First-principles data

Ga₂SiSe(110) surface in #122, 6.0 Å film
functional: r2SCAN+rVV10
conduction band minimum below the vacuum level: 4.83 eV

Nb₂CSSe, neutral vacancy on the selenium sublattice in a sheet, 35-atom cell
functional: MVS
DOS within ~0.4 eV of EF: 0.288 states/eV per atom

NbZnGa in #129
functional: optB88-vdW
DOS within ~0.2 eV of EF: 0.233 states/eV per atom

karrooite (MgTi₂O₅) in #63, iridium on the magnesium site, 1 in 6
functional: MS-B86bl
remark: doubtful: it includes the strain energy of another functional's geometry
energy of substitution: 8.37 eV

BaIrNiZn in #160, gold on the zinc site, 1 in 8
functional: r2SCAN+rVV10
energy of substitution: 0.29 eV

Cu₃Nb₂O₈ in #2, scandium on the copper site (site 2 of 2), 8.33% Sc
functional: r2SCAN
remark: not the ground state
net spin magnetisation per cell: 10 Bohr magnetons
maximum local spin moment: 0.676 Bohr magnetons

HfTaSe₂Te₂ in #2, neutral vacancy on the tellurium sublattice (next to 1 Hf and 2 Ta), 24-atom cell, from the pure elements
functional: r2SCAN+D3(BJ)
formation energy E_f: 2.35 eV

Y3Sb2S in P-3m1, Pb substituting for Sb, 1 in 8
functional: PBEsol
DOS within ~0.4 eV of EF: 0.318 states/eV per atom

BaZnSn in #194, aluminum on the zinc site, 1 in 8
functional: HSE06
DOS within ~0.4 eV of EF: 0.306 states/eV per atom

MnGaGe in #129, rhenium on the manganese site, 1 in 8
functional: HSE06
remark: doubtful: it includes the strain energy of another functional's geometry
energy of substitution: 0.70 eV

MgCrGaS₄ in #74, bromine on the sulfur site (next to 1 Cr, 2 Ga and 1 Mg), 1 in 16
functional: N12
remark: doubtful: it includes the strain energy of another functional's geometry
energy of substitution: 0.57 eV

V in Im-3m, (111) surface, 16.2 Å film
functional: r2SCAN
mean nearest-neighbour distance: 2.461 Å
z_max − z_min of the slab's atomic positions: 14.79 Å
shortest nearest-neighbor distance: 2.268 Å

LaRhP(110) surface in #109, 4.3 Å film
functional: HSEsol+SOC
calculated energy gap: 0.00 eV
measured: bulk LaRhP (I41md): band gap 0 eV (a metal, no gap)

Sc₉Ga₃O₂ in #164, zinc on the gallium site (site 2 of 2), 1 in 6
functional: HSE06
energy of substitution: 0.71 eV

In2ZrI6 in R-3, sheet, 1 layer
functional: HSE06
conduction band minimum below the vacuum level: 3.92 eV

CaAg6Ga4 in P-6m2, Zn substituting for Ga (10-fold site), 25% Zn
functional: LDA (VWN)
DOS within ~0.4 eV of EF: 0.359 states/eV per atom

Ni₄CuSn(110) surface in #12, 13.0 Å film
functional: BEEF-vdW
WF: 4.83 eV

PdCu₃(100) surface in #139, 7.4 Å film
functional: HSE06
DOS within ~0.2 eV of EF: 0.230 states/eV per atom

PtCu₂Ni₄ in #2
functional: PET-OMat-S (machine-learned potential)
ΔEf: -0.02 eV atom⁻¹

HfNiGe(010) surface in #62, 3.8 Å film
functional: HSE06
remark: doubtful: it includes the strain energy of another functional's geometry
specific surface energy: 1.99 J/m2

Hf₅Si₃ in #193, vanadium on the silicon site, 1 in 12
functional: HSE06
energy of substitution: 3.04 eV

Sn₃S₄Se₂ in #146
functional: rVV10
bulk modulus B0: 36 GPa

Ba3Pt4Sn4 in I-43m
functional: BEEF-vdW
ΔEf: -0.73 eV atom⁻¹

Hf5N4 in I4/m, (101) surface, 11.5 Å film
functional: PBEsol
DOS within ~0.2 eV of EF: 0.459 states/eV per atom

Sr₃Au₂Sn₃Pb in #8
functional: r2SCAN
remark: doubtful: this method may have relaxed the cell to another structure than the given one
atomic volume: 29.7 Å3/atom

stannite Cu₂CdSiTe₄, tin on the copper site, 1 in 8
functional: HSE06
calculated largest energy gap near the Fermi level: 0.260 eV
calculated ε(lowest unoccupied) − ε(highest occupied): 0.000 eV

TaSnPt₂Se₈ in #6, neutral tantalum interstitial, 24-atom cell, from the pure elements
functional: r2SCAN+D3(BJ)
formation energy E_f: 0.65 eV

Sr₂Ca₆Si₃Ge in #6
functional: PBEsol
atomic volume: 28.2 Å3/atom

RaAg₂SnSe₄ in #23
functional: BEEF-vdW
effective mass of electrons: 0.24 m_0

Ba₂Ir₃O₉ in #197
functional: PBEsol
DOS within ~0.4 eV of EF: 0.563 states/eV per atom

Ga₅AlP₅Sb in #25
functional: PET-OMat-S+D3(BJ) (machine-learned potential)
bulk modulus B0: 75 GPa

Hf3Zr3CoAlIn in P-6
functional: MACE-MPA-0 (machine-learned potential)
Debye temperature from elastic constants: 270.4 K